ordered Sn0.125Ge0.125Si0.75 [P3m1, trigonal] / HSE06 / lowest Γ-point phonon frequency excluding acoustic modes (imaginary reported as negative) 57.78 1/cm
CGe3Si2 [P3m1, trigonal] / SevenNet-0 (machine-learned potential) / formation energy per atom 0.29 eV atom⁻¹
In4P2AsSb [P3m1] / PBEsol / volume per atom 28.3 Å^3/atom
Br2Ca2O2Zn [C2/m, monoclinic] / PBEsol / transverse acoustic velocity vT in polycrystalline form 1.987 km s⁻¹ / elastic Debye temperature θD 249.3 K